DFT results

FeNb2 [P-3m1] was studied in DFT-HSE06 (remark: doubtful: a missing or small moment may come from starting with too little spin, or none; without LO-TO splitting), where its ω_max(Γ) equals 261 cm-1.

InBSb2 [P-4m2] was studied in DFT-PBEsol (remark: without LO-TO splitting), where its ω_max(Γ) equals 494 cm-1.

KCsS [F-43m] was studied in MACE-MPA-0+D3(BJ) (machine-learned potential) (remark: without LO-TO splitting), where its ω_max(Γ) equals 141 cm-1.

SnPb2STeSe [Imm2] was studied in DFT-PBEsol (remark: doubtful: it relaxed to a cell whose proportions differ from the given one's by over 8%; without LO-TO splitting), where its ω_max(Γ) equals 170 cm-1.